At the r²SCAN level, Ba3Ga2Ge2 [C2/m, no. 12] shows a ħω_p (intraband, unscreened) of 2.06 eV, a lowest unscreened intraband plasma energy over electric-field directions of 1.48 eV, a first (lowest) plasmon energy of 10.47 eV, an absorptance averaged over the solar spectrum in the opaque limit of 57 %, a luminous transmittance of a 10 nm thick film of 32 % and an energy width ΔE of the hyperbolic window of 0.00 eV.
According to r²SCAN, Mg3Ru [Pmmn, no. 59] has a ħω_p (intraband, unscreened) of 2.91 eV, a lowest unscreened intraband plasma energy over electric-field directions of 2.62 eV, a first (lowest) plasmon energy of 13.83 eV, a Q_LSP (−ε′/ε″) at 633 nm of 0.10, an absorptance averaged over the solar spectrum in the opaque limit of 42 % and a luminous transmittance of a 10 nm thick film of 24 %.
At the r²SCAN level, LaHfZn17 [R3m] shows a ħω_p (intraband, unscreened) of 3.93 eV, a lowest unscreened intraband plasma energy over electric-field directions of 3.83 eV, a first (lowest) plasmon energy of 12.86 eV, a Q_LSP (−ε′/ε″) at 633 nm of 0.01, an absorptance averaged over the solar spectrum in the opaque limit of 36 % and a luminous transmittance of a 10 nm thick film of 13 %.
According to r²SCAN, LaMgPd4Ga2 [R-3m] has a ħω_p (intraband, unscreened) of 5.11 eV, a lowest unscreened intraband plasma energy over electric-field directions of 3.88 eV, a first (lowest) plasmon energy of 11.48 eV, a Q_LSP (−ε′/ε″) at 633 nm of 0.96, an absorptance averaged over the solar spectrum in the opaque limit of 31 % and a luminous transmittance of a 10 nm thick film of 42 %.
According to r²SCAN, SrCoZn [Imma, no. 74] has a ħω_p (intraband, unscreened) of 3.73 eV, a lowest unscreened intraband plasma energy over electric-field directions of 2.97 eV, a first (lowest) plasmon energy of 11.14 eV, a Q_LSP (−ε′/ε″) at 633 nm of 0.16, an absorptance averaged over the solar spectrum in the opaque limit of 41 % and a luminous transmittance of a 10 nm thick film of 27 %.
According to r²SCAN, Sr2Ir3Ge [R-3m, no. 166] has a ħω_p (intraband, unscreened) of 3.76 eV, a lowest unscreened intraband plasma energy over electric-field directions of 3.69 eV, a first (lowest) plasmon energy of 12.94 eV, a Q_LSP (−ε′/ε″) at 633 nm of 0.53, an absorptance averaged over the solar spectrum in the opaque limit of 35 % and a luminous transmittance of a 10 nm thick film of 24 %.
According to r²SCAN, TiTaRh2 [P4/mmm, no. 123] has a ħω_p (intraband, unscreened) of 5.60 eV, a lowest unscreened intraband plasma energy over electric-field directions of 4.83 eV, a first (lowest) plasmon energy of 10.26 eV, an absorptance averaged over the solar spectrum in the opaque limit of 39 %, a luminous transmittance of a 10 nm thick film of 18 % and an energy width ΔE of the hyperbolic window of 0.00 eV.
According to r²SCAN, Ca2Au3Zn4Ga [P-4m2] has a ħω_p (intraband, unscreened) of 5.58 eV, a lowest unscreened intraband plasma energy over electric-field directions of 3.71 eV, a first (lowest) plasmon energy of 10.64 eV, a Q_LSP (−ε′/ε″) at 633 nm of 1.3, an absorptance averaged over the solar spectrum in the opaque limit of 24 % and a luminous transmittance of a 10 nm thick film of 30 %.
According to r²SCAN, CsCl-type PuRu has a ħω_p (intraband, unscreened) of 5.08 eV, a first (lowest) plasmon energy of 12.27 eV, a Q_LSP (−ε′/ε″) at 633 nm of 0.11, an absorptance averaged over the solar spectrum in the opaque limit of 37 %, a luminous transmittance of a 10 nm thick film of 21 % and an absorptive part ε_2 of the interband dielectric function averaged from 800 to 2500 nm of 49.
According to r²SCAN, ordered TiGa1.5Al0.5 [Cmmm, no. 65] has a ħω_p (intraband, unscreened) of 3.80 eV, a lowest unscreened intraband plasma energy over electric-field directions of 3.17 eV, a first (lowest) plasmon energy of 15.91 eV, an absorptance averaged over the solar spectrum in the opaque limit of 45 %, a luminous transmittance of a 10 nm thick film of 19 % and an energy width ΔE of the hyperbolic window of 0.00 eV.
According to r²SCAN, Y5Rh4Au [P4/mmm, no. 123] has a ħω_p (intraband, unscreened) of 4.60 eV, a lowest unscreened intraband plasma energy over electric-field directions of 4.53 eV, a first (lowest) plasmon energy of 11.37 eV, a Q_LSP (−ε′/ε″) at 633 nm of 0.86, an absorptance averaged over the solar spectrum in the opaque limit of 39 % and a luminous transmittance of a 10 nm thick film of 51 %.
At the r²SCAN level, Y2Ga3Si2 [C2/m, no. 12] shows a ħω_p (intraband, unscreened) of 4.55 eV, a lowest unscreened intraband plasma energy over electric-field directions of 4.18 eV, a first (lowest) plasmon energy of 14.84 eV, a Q_LSP (−ε′/ε″) at 633 nm of 0.07, an absorptance averaged over the solar spectrum in the opaque limit of 37 % and a luminous transmittance of a 10 nm thick film of 15 %.